Calculated properties

[r²SCAN+rVV10//rev-vdW-DF2] reaction Ir(C2H4)2(acac)* → Ir(C2H4)(acac)* + C2H4* on Ir(211) precovered with 2.2 B per nm², 1.82 nm² cell, acac: acetylacetonate (remark: the same calculation in rev-vdW-DF2 missed its lab check on clean surfaces' barriers; DFT didn't follow the whole path): apparent activation energy relative to the gas-phase reactant = -3.41 eV
[r²SCAN+rVV10//rev-vdW-DF2] the reaction CH3CH2OH* → CH3CH2O* + H* on Ru(0001) precovered with 1.3 dmpd per nm², 1.59 nm² cell, dmpd: 2,4-dimethylpentadienyl (remark: the same calculation in rev-vdW-DF2 missed its lab check on clean surfaces' barriers; any barrier to entering the layer is left out): apparent activation energy relative to the gas-phase reactant = -0.22 eV
[r²SCAN+rVV10//rev-vdW-DF2] the reaction MoCp2Cl2* → MoCpCl2* + (Cp)* on Mo(110) precovered with 9.1 NH per nm², 1.75 nm² cell (remark: the same calculation in rev-vdW-DF2 missed its lab check on clean surfaces' barriers; the layer has a lower arrangement that the search missed; the layer rearranges into a higher form than its reference, and a lower one may exist; any barrier to entering the layer is left out; only an estimate, as no saddle converged): apparent activation energy relative to the gas-phase reactant = -1.47 eV
[optB88-vdW//rev-vdW-DF2] reaction SiH3Cl* → SiH3* + Cl* on Si-terminated NbSi2(10-12) precovered with 3.9 N(CH3)2 per nm², surface cell area 1.53 nm² (remark: the same calculation in rev-vdW-DF2 missed its lab check on clean surfaces' barriers; the layer rearranges into a higher form than its reference, and a lower one may exist; any barrier to entering the layer is left out; only an estimate, as no saddle converged): apparent activation energy relative to the gas-phase reactant = 0.10 eV
[optB88-vdW//rev-vdW-DF2] the reaction chd* → cyclo[CH2CHCHCHCHCH]* + H* on Rh(111) precovered with 1.9 (Cp) per nm², 1.57 nm² cell, chd: 1,3-cyclohexadiene (remark: the same calculation in rev-vdW-DF2 missed its lab check on clean surfaces' barriers; any barrier to entering the layer is left out): apparent activation energy relative to the gas-phase reactant = -1.66 eV
[optB88-vdW//rev-vdW-DF2] SiH2I2* dissociation into SiH2I* and I* on the Si-terminated (112) surface of tetragonal MoSi2 with 19.4 preadsorbed Mo atoms per nm², surface cell area 1.24 nm² (remark: the same calculation in rev-vdW-DF2 missed its lab check on clean surfaces' barriers; the path may rise further; only an estimate, as no saddle converged; a reactant or product has no intact minimum; further bonds break past the saddle): apparent activation energy relative to the gas-phase reactant = -1.57 eV
[r²SCAN+rVV10//rev-vdW-DF2] reaction Ni(iPr-dad)2* → Ni(CH3CH(CH3)NCHCHNC(CH3)CH3)(iPr-dad)* + H* on Ni/Si-terminated NiSi(111) precovered with 1.3 N(CH3)2 per nm², 1.54 nm² cell, iPr-dad: 1,4-diisopropyl-1,4-diazabutadiene (remark: the same calculation in rev-vdW-DF2 missed its lab check on clean surfaces' barriers; any barrier to entering the layer is left out): apparent activation energy relative to the gas-phase reactant = -1.19 eV
[optB88-vdW//rev-vdW-DF2] the reaction SiHCl3* → SiCl3* + H* on Co/Si-terminated CoSi(100) precovered with 4.3 PF3 per nm², 1.17 nm² cell (remark: the same calculation in rev-vdW-DF2 missed its lab check on clean surfaces' barriers): apparent activation energy relative to the gas-phase reactant = -0.50 eV